Computed values

Crystal, Symmetry, Case, Theory, Remark, Formation energy [eV]
CaBe2Ge2, P4/nmm, "neutral Ca-on-Ge antisite (5-fold site), 30-atom cell, from the pure elements", PET-OMat-S (machine-learned potential), -, 3.27
CuPt-type GaAs0.5Sb0.5, -, "neutral missing Sb atom, 28-atom supercell, elemental reference states", DFT (PBE), -, 2.18
GeBiSbTe4, -, "neutral missing Te atom (next to 3 Bi) in a sheet, 28-atom supercell, elemental reference states", DFT (PBEsol), doubtful: it includes the strain energy of another functional's geometry, 1.38
Si2GeO6, C2, "neutral O vacancy (site 2 of 3), 36-atom cell, from the pure elements", DFT-LDA, doubtful: it includes the strain energy of another functional's geometry, 5.95
PbCdSeTe, "R3m, no. 160", "neutral missing Pb atom, biaxially strained by +3% in the (0001) plane (ordered-cell indices), supercell of 28 atoms, chemical potentials of the pure elements", DFT (PBE), doubtful: it includes the strain energy of another functional's geometry, 1.48
β-Si3N4, -, "neutral missing N atom (site 1 of 2), in the silicon-rich limit, using a cell of 42 atoms", AM05, doubtful: it includes the strain energy of another functional's geometry, 3.59
AgCu2Sn, "Cmcm, no. 63", "neutral missing Sn atom, 32-atom supercell, elemental reference states", DFT (PBEsol), doubtful, 1.45
Al3As2Sb, P3m1, "neutral Al interstitial, 48-atom cell, from the pure elements", MACE-MPA-0 (machine-learned potential), -, 1.57
MgSn3O4, "Pmm2, no. 25", "neutral missing Sn atom (site 1 of 2), 32-atom supercell, elemental reference states", SevenNet-l3i5+D3(BJ) (machine-learned potential), -, 2.41
B2Te5, "I4/m, no. 87", "neutral Cu in an interstitial position, in the tellurium-rich limit, using a cell of 28 atoms", SCAN, doubtful: it includes the strain energy of another functional's geometry, 0.86
fluorite-type LuH2, -, "neutral missing Lu atom, in the hydrogen-rich limit, using a cell of 24 atoms", TPSS, doubtful: it includes the strain energy of another functional's geometry, 1.38
Al3PAs2, "I-4m2, no. 119", "neutral missing P atom, 30-atom supercell, elemental reference states", DFT-LDA, -, 4.33